Formula & Symmetry & Case & Theory & Remark & Result \\
\hline
B1 MgO & - & Mg vacancy defect, net spin 3 μB at charge +1 and 2 μB at charge 0 & HSE06 hybrid DFT & the carrier changes its orbital on the way; from an extrapolated curve; such barriers missed their lab check, and real ones can be far lower & classical hole trapping barrier from configuration-coordinate potential energy curves, defect charge 0 before capture 0.09 eV; Marcus-theory energy barrier to hole capture, initial charge 0 0.09 eV \\
β-Ga2O3 & C2/m & substitutional Zn impurity at the Ga site adjacent to a substitutional Cl impurity at the O site, charge +1, spin 1/2, on the Ga site with 4 O at a mean 1.84 Å and the O site with 3 Ga at a mean 1.91 Å, about C1 symmetry, nucleus: Ga with 6 O at 1.92 to 2.08 Å, 2.01 Å from the atom with the most spin & PBEsol on HSE06 geometries & - & CQ(⁶⁹Ga) 10.3 MHz; net unpaired spin inside the atomic Voronoi polyhedron -0.004 electrons \\
near-interface C_Si defect in SiO2/4H-SiC(1-100) & - & 2.1 Å into the 4H-SiC from interface 2, at a site bonded to 4 C & TASK & one site in one model; shallow levels aren't counted & stable charge state across the 4H-SiC band gap 0.00 e \\
Cr at the Σ17 (530)[001] symmetric tilt grain boundary in bcc Mo & - & one solute atom per 0.87 nm² & RPBE & only its sign in r2SCAN was checked against measurements & Rice-Wang change in work of separation per solute atom, solute left in its as-cleaved position (negative if embrittling) 0.29 eV \\